Simulation summary

At the rev-vdW-DF2 level, MoCp2Cl2 adsorbed on Mo(110) precovered with 11.4 O per nm² (1.75 nm² cell) (remark: this method missed its lab check on clean surfaces; the layer has a lower arrangement that the search missed) shows an adsorption energy (negative values indicate binding) of -2.71 eV.
According to harmonic transition-state theory on RPBE//rev-vdW-DF2, N2H4* → 2 NH2* on CO-precovered Ir(111) (7.8 CO/nm²) (1.03 nm² cell) (remark: the layer rearranges into a higher form than its reference, and a lower one may exist; the saddle is mainly another motion than the bond's breaking) has a log₁₀ of the forward rate constant k_f (s⁻¹) at 200 °C of 7.9, a log₁₀ of the forward rate constant k_f (s⁻¹) at 300 °C of 9.0, a log₁₀ of the forward rate constant k_f (s⁻¹) at 400 °C of 9.8 and a log10 of the reverse rate constant in s⁻¹ at 300 °C, per site at unit coverages of 2.0.
According to r²SCAN+rVV10, one triplet O2 molecule in borosilicate glass with four B to 15 Si (modelled as Si30B8O72) (at one cell's bottleneck, in a ring of 6 Si, 2 B and 8 O atoms, centred 2.21 Å from the nearest atom of the undisturbed glass, closest contact O to O 2.47 Å) (remark: the glass is a bond-switching model; the search can miss sites where the gas takes an electron or reacts) has a hop distance over the barrier of 7.1 Å, a largest shift in position of a glass atom from before to after the hop of 0.4 Å, a single-hop migration barrier from the shallower site (coarser settings) of 0.35 eV and a hopping barrier for that one jump from its deeper minimum, using coarser settings of 0.71 eV.
At the HSE06 level, Al_Ga near the a-Al2O3/a-InGaZnO4 interface (2.2 Å into the amorphous InGaZnO4 from interface 1, at a site bonded to 5 O) (remark: one site in one model; includes a wider rearrangement of the stack; involves a charge at which the stack's own anions bond to each other; this method missed its lab check) shows a Hubbard U of the defect level, U_eff, with q = +1 as the middle charge state of -1.00 eV.